Compound  Symmetry  Case  Method  Result
Pd3V2S8  P-3m1, #164  two-dimensional crystal, layer count 3  vdW-DF  ionization potential 6.72 eV
Al3PAsSb  P1, #1  Ti_Al (site 6 of 6), substituted fraction x = 1/24  HSE06+SOC  computed widest gap near the Fermi level 1.200 eV; computed gap between filled and empty levels 1.200 eV; net spin moment of the cell 1.002 μB; largest spin moment on one atom 0.901 μB; largest orbital moment on one atom, in size 0.023 μB